Calculated properties

Calculations on Ni/Si-terminated NiSi(010) with one Ni atom 3.3 Å below the surface replaced by Ga (b < a < c setting) with rev-vdW-DF2 yield a height of Ga above the clean surface's top atoms of -3.23 Å, a displacement of Ga from the lattice site of 0.12 Å, a distance from Ga to the nearest Si of 2.44 Å, a distance from Ga to the nearest Ni of 2.57 Å, a Bader charge of Ga of 0.18 e and a largest displacement of a host atom of 0.27 Å.